Calculated properties

ZrAuIn (space group P6₃mc) by rSCAN (remark: doubtful: it includes the strain energy of another functional's geometry) -> relative energy E_rel (reference: F4̄3m structure) 66.71 meV per atom
Rb₂GeSeTe (space group P2₁/m) by SevenNet-0 (machine-learned potential) (remark: doubtful: it relaxed to a cell whose proportions differ from the given one's by over 8%) -> heat of formation -0.82 eV per atom